How well do first-principles methods describe cubic ZrO2?

### Band gap
| source | value | notes |
|---|---|---|
| measured | 5.8 eV | cubic fluorite, indirect |
| TPSS | 3.47 eV | calculated |
| DFT-PBE | 3.34 eV | calculated |
| DFT-PBEsol | 3.33 eV | calculated |
| GW (G0W0 from r²SCAN) | 5.25 eV | calculated |
| vdW-DF-cx | 3.27 eV | calculated |
| vdW-DF-C09 | 3.28 eV | calculated |
| GW (G0W0 from PBEsol) | 4.77 eV | calculated |
| mBJ | 4.51 eV | calculated |
| GW (G0W0 from PBE) | 4.77 eV | calculated |
| rSCAN | 3.90 eV | calculated |
| hybrid DFT (HSE06) | 5.00 eV | calculated |
| N12 | 3.43 eV | calculated |
| DFT (r2SCAN) | 3.89 eV | calculated |
| PBE0 | 5.74 eV | calculated |